[DD-PBE0 on HSE06 geometries] wurtzite AlN (P63mc), Y on Al's site, charge +1, spin 1/2, about Cs symmetry, nucleus: N with 3 Al at 1.91 to 1.96 Å and 1 Y at 2.21 Å, with the most spin: isotropic part of the nitrogen-14 hyperfine tensor = 24.3 MHz, nitrogen-14 anisotropic hyperfine parameter (A∥ − a)/2 = 32.4 MHz, ¹⁴N nuclear quadrupole coupling constant = 4.64 MHz, spin-up minus spin-down electron count in the atom's Voronoi cell = 0.675 electrons
[PBEsol on HSE06 geometries] c-boron nitride, S-C pair (S_{N}–C_{B}), charge +1, spin 1/2, about C3v symmetry, nucleus: N with 1 C at 1.46 Å and 3 B at 1.56 to 1.61 Å, 1.46 Å from the atom with the most spin, mean of 3 alike: isotropic part of the nitrogen-14 hyperfine tensor = 8.75 MHz, nitrogen-14 anisotropic hyperfine parameter (A∥ − a)/2 = 0.49 MHz, ¹⁴N nuclear quadrupole coupling constant = 2.51 MHz, spin-up minus spin-down electron count in the atom's Voronoi cell = 0.011 electrons
[DD-PBE0 on HSE06 geometries] α-quartz silicon dioxide, S-N pair (S_{O}–N_{O}), charge 0, spin 1/2, about C1 symmetry, nucleus: N with 2 Si at 1.68 to 1.69 Å, part of the defect and with the most spin: isotropic part of the nitrogen-14 hyperfine tensor = 26.3 MHz, nitrogen-14 anisotropic hyperfine parameter (A∥ − a)/2 = 38.1 MHz, ¹⁴N nuclear quadrupole coupling constant = 5.31 MHz, spin-up minus spin-down electron count in the atom's Voronoi cell = 0.812 electrons
[PBEsol on HSE06 geometries] Si2N2O (Cmc21), B on Si's site next to F on O's site, charge -1, spin 1/2, about C1 symmetry, nucleus: N with 3 Si at 1.69 to 1.91 Å, 1.91 Å from the atom with the most spin (remark: this charge is never the stable one): isotropic part of the nitrogen-14 hyperfine tensor = 76.5 MHz, nitrogen-14 anisotropic hyperfine parameter (A∥ − a)/2 = 4.15 MHz, ¹⁴N nuclear quadrupole coupling constant = -2.00 MHz, spin-up minus spin-down electron count in the atom's Voronoi cell = 0.114 electrons
[HSE] C (Fd-3m), Mg on C's site next to N on C's site, charge 0, spin 1/2, about Cs symmetry, nucleus: N with 3 C at 1.48 Å and 1 Mg at 1.80 Å, part of the defect, 3.04 Å from the atom with the most spin: isotropic part of the nitrogen-14 hyperfine tensor = -1.56 MHz, nitrogen-14 anisotropic hyperfine parameter (A∥ − a)/2 = 0.16 MHz, ¹⁴N nuclear quadrupole coupling constant = -7.11 MHz, asymmetry parameter of the electric-field-gradient (EFG) tensor = 0.01, spin-up minus spin-down electron count in the atom's Voronoi cell = 0.000 electrons
[HSE] monoclinic HfO2 (P21/c), Ca on Hf's site next to N on O's site, charge 0, spin 1/2, on the O site with 3 Hf at a mean 2.08 Å, about C1 symmetry, nucleus: N with 1 O at 1.37 Å, 2 Hf at 2.28 to 2.40 Å and 1 Ca at 2.43 Å, part of the defect and with the most spin: isotropic part of the nitrogen-14 hyperfine tensor = 27.5 MHz, nitrogen-14 anisotropic hyperfine parameter (A∥ − a)/2 = 36.8 MHz, ¹⁴N nuclear quadrupole coupling constant = -6.56 MHz, asymmetry parameter of the electric-field-gradient (EFG) tensor = 0.57, spin-up minus spin-down electron count in the atom's Voronoi cell = 0.717 electrons, local s-channel spin population (PAW-sphere projection) = 0.019 electrons
[HSE] gallium(III) nitride, Sc-Li pair (Sc_{Ga}–Li_{Ga}), charge -1, spin 1/2, about C1 symmetry, nucleus: N with 4 Ga at 1.95 to 1.96 Å, 2.99 Å from the atom with the most spin: isotropic part of the nitrogen-14 hyperfine tensor = 4.13 MHz, nitrogen-14 anisotropic hyperfine parameter (A∥ − a)/2 = 2.53 MHz, ¹⁴N nuclear quadrupole coupling constant = 0.15 MHz, asymmetry parameter of the electric-field-gradient (EFG) tensor = 0.54, spin-up minus spin-down electron count in the atom's Voronoi cell = 0.044 electrons, local s-channel spin population (PAW-sphere projection) = 0.002 electrons
[PBEsol on HSE06 geometries] β-trisilicon tetranitride (P6₃/m), P-Ge pair (P_{Si}–Ge_{Si}), charge 0, spin 1/2, about C1 symmetry, nucleus: N with 2 Si at 1.66 to 1.69 Å and 1 Ge at 1.88 Å, 1.88 Å from the atom with the most spin (remark: this charge is never the stable one): isotropic part of the nitrogen-14 hyperfine tensor = 70.0 MHz, nitrogen-14 anisotropic hyperfine parameter (A∥ − a)/2 = 6.04 MHz, ¹⁴N nuclear quadrupole coupling constant = -1.98 MHz, spin-up minus spin-down electron count in the atom's Voronoi cell = 0.140 electrons